Q: What does PBEsol (partly with r²SCAN force constants) + T-matrix and Boltzmann transport give for a zinc atom occupying a silicon lattice site ($\mathrm{Zn_{Si}}$) in 4H-SiC (4H polytype, hexagonal (h) Si site, charge -2, no free-carrier scattering, 1e20 defects/cm³, averaged over directions) (remark: the same calculation in r2SCAN missed its lab check on dopants that give free carriers; the defect's scattering is probably a little low; from a small supercell, whose images affect the defect strongly)?
A: The suppression of the phonon thermal conductivity at room temperature is 55 % and the thermal resistivity increment ΔW (300 K) is 2.9 m K/kW.

Q: What does PBEsol (partly with r²SCAN force constants) + T-matrix and Boltzmann transport give for a magnesium atom occupying an indium lattice site ($\mathrm{Mg_{In}}$) in InP (indium phosphide) (charge -1, no free-carrier scattering, 1e20 defects/cm³) (remark: the same calculation in r2SCAN missed its lab check on dopants that give free carriers; the defect's scattering is probably a little low; the change in the bonds probably reaches beyond the atoms calculated)?
A: The suppression of the phonon thermal conductivity at room temperature is 48 % and the thermal resistivity increment ΔW (300 K) is 18 m K/kW.